Calculated properties

Formula & Space group & System & Functional & Remark & Result \\
\hline
monoclinic HfO₂ & P2₁/c & As-on-Hf substitution, spin-polarized, total moment 0 μB at charge state -3 and 1 μB at charge state -4 & HSE06 & one charge is never the lowest (negative U); the same atoms are lower as another defect; a lower electronic state was found; it has rearranged away from the named sites; such values missed their lab check & reorganisation energy λ for q = -3, starting at the q = -4 equilibrium geometry 2.92 eV \\
low-density a-InGaZnO₄ (ρ = 5.53 g/cm³) & - & Ga atom (bonded to 4 O at 1.80 to 1.91 Å) (the higher in coupling of 2 such), defect-free, melt-quenched sample 5 & HSE06 on r2SCAN geometries & such values missed their lab check; a learned potential made the glass & C_Q(⁷¹Ga) 20.4 MHz \\
Al-doped SiGe (F-43m, 2.2×10²⁰ cm⁻³, 0.926% of Si sites substituted) & - & ordered alloy, neutral dopants in a periodic supercell, undoped r2SCAN lattice parameters, without SOC & r2SCAN & not checked against measurements & M_rms·V_cell for dopant scattering of holes (q = 0.38 Å⁻¹, states 0.14 eV from Ev) 87 eV Å³ \\
CH₃NC(CH₂)N adsorbate on RuAl(100), Al-terminated & - & - & rev-vdW-DF2 & - & Bader net charge Q_ads -2.38 e; ΔΦ (after minus before adsorption) at one adsorbate per 1.07 nm² 0.16 eV; upper end of the adsorbate's harmonic vibrational spectrum 3091 1/cm \\
C & Fd-3m & Se on C's site, in its lowest form at each charge & DD-r2SCAN & - & minimum principal component of the elastic dipole tensor, charge state +1, Fermi level at the valence band maximum (positive for expansion) 22.8 eV; intermediate principal double-force moment of the defect (elastic dipole, positive = expansive), charge +1, Fermi level at the top of the valence band 41.7 eV; elastic dipole tensor, max. principal value (q = +1, EF at VBM, > 0 for expansion) 41.7 eV \\
amorphous phase of In-Ga-Zn-O with 1:3:6 cation stoichiometry & - & O atom (neighbours Ga at 1.81 Å (which has 3 O), Zn at 1.87 Å (4 O), Zn at 1.91 Å (4 O); 2.89 Å from the defect) at an O vacancy (charge +1; the missing O was bonded to 2 Ga and 2 Zn; nearest metals Ga at 1.8 Å, Zn at 2.2 Å, Zn at 2.4 Å, Ga at 3.0 Å and Zn at 3.1 Å) & LAK on r2SCAN geometries & a learned potential made the glass; it may ionize in a larger cell; this form is never the stable one in HSE06 & atomic s spin population ρs in the PAW sphere 0.008 electrons; spin-up minus spin-down p occupancy of the atom's PAW sphere 0.044 electrons \\
TiO₂ (amorphous) & - & one Ne atom, lowest-energy site in one cell, centered 2.27 Å from the nearest atom of the pristine glass, shortest contact Ne–O 2.43 Å & PBE0-D3(BJ) on r2SCAN+rVV10 geometries & not checked against measurements; a learned potential made the glass & insertion energy (from the gas phase, negative when bound) 0.36 eV \\
hydroxylated m-ZrO₂ (001) surface, bridging OH density 7.5 nm⁻² & - & etch step *Zr + *OH + HF(g) → *Zr-F + H2O(g) (HF turning OH into H2O), cell area 1.07 nm² & HSE06-D3(BJ)//r2SCAN+rVV10 & not checked against measurements; other bonds change too & most favorable ΔEr among the sites examined, with reactants and products both at infinite separation -0.42 eV \\
layer of (100)-oriented o-Hf₀.₅Zr₀.₅O₂ with an amorphous SiO₂ underlayer & - & Si atom (bonded to 4 O at 1.58 to 1.67 Å; 1.5 Å from the defect's centre; 0.4 Å into the amorphous SiO2 from the interface) at an O vacancy (charge +2; 0.3 Å into the orthorhombic Hf0.5Zr0.5O2 from the interface) in a stack & PBEsol ΔSCF on HSE06 geometries & atoms' shifts narrowly missed their lab check; one small model of the interface; the alloy is an ordered stand-in; includes a wider rearrangement of the stack; atoms move off their sites; the defect has rebonded away from its first site; the frozen core made Si's shifts 12% too large in test molecules & change in the same atom's Si 2p binding energy on introducing the defect 0.62 eV; initial-state component of the Si 2p CLS vs. the same atom in the defect-free cell 0.65 eV; final-state component of the Si 2p CLS vs. the same atom in the defect-free cell -0.03 eV \\
HfZrO4 & Pc & F on O's site next to interstitial H, polar orthorhombic phase, Hf and Zr in alternate (001) planes, charge +1, spin 1/2, on the O site with 1 Hf and 2 Zr at a mean 2.11 Å, about C1 symmetry & HSE06 & this charge is never the stable one & summed spin population Σρ(F) 0.02 electrons; summed spin population Σρ(H) 0.00 electrons; summed spin population Σρ(Hf) 0.13 electrons; summed spin population Σρ(O) 0.28 electrons; summed spin population Σρ(Zr) 0.56 electrons \\
H-terminated Si(001)-(2×1) with one subsurface Ge atom directly below the reaction site & - & reaction H(g) + H* → H2(g) (abstraction by a radical) at a surface Si atom, surface supercell of 2.36 nm² & ωB97M-V//r2SCAN+rVV10 & not checked against measurements & reaction energy ΔE, separated reactants → separated products -0.98 eV; reaction energy to the adsorbed product state, referenced to the separated reactants, before desorption -1.01 eV; product desorption energy 0.03 eV \\
the reaction SiI3N(C(CH3)(NCH(CH3)2))(CH(CH3)2)* → SiI2N(C(CH3)(NCH(CH3)2))(CH(CH3)2)* + I* on Si-terminated CoSi2(111) & - & - & harmonic transition-state theory on rev-vdW-DF2 & this method missed its lab check on barriers; a lower, chelated state may have been missed & 200 °C forward rate constant, log10(k/s⁻¹) 10.1; 300 °C forward rate constant, log10(k/s⁻¹) 10.6; 400 °C forward rate constant, log10(k/s⁻¹) 11.0 \\
bare (110)-oriented molybdenum surface & - & ordered monolayer of the thiol C6H5F9S (R-SH → RS* + ½ H2, R = 1H,1H,2H,2H-perfluorohexyl), 2.86 molecules/nm², 1 per cell & rev-vdW-DF2 & this kind of calculation missed its lab check; such changes were mostly too negative & work function shift relative to the uncoated surface -0.18 eV \\
aqueous cleavage of the Si-O bond of Si(CH3)3-OSi(OH)3 (a cluster model of a silylated oxide or low-k film) by H2O2 (keeping its O-O bond) & - & 3 additional explicit H₂O, etchant at 1 mol L⁻¹, associative reaction path & ωB97M-V/SMD//B3LYP-D4 & this method missed its lab check; in ωB97M-V/SMD it lies below a neighboring minimum, so is no barrier from that side & free energy of activation from the separated reactants to the first transition state at 25 °C (Si–O bond formation with 2 hydrogen transfers) 134.1 kJ/mol; ΔG(TS2, Si–O cleavage + 2 H transfers) vs. separated reactants at 25 °C 135.2 kJ/mol \\
gaseous SnMe3(NMe2) & - & name: (dimethylamido)trimethyltin & ωB97M-V//ωB97X-D3(BJ) & not checked against measurements; the ion is at best metastable & EA_ad -0.49 eV; anion VDE 0.99 eV \\
gas-phase dissociative ionization e⁻ + AsH2(NEtMe) → AsH2⁺ + NEtMe + 2 e⁻ & - & - & r2SCAN-D4//ωB97X-D3(BJ) & not checked against measurements & Eth (thermochemical, 0 K) 11.65 eV \\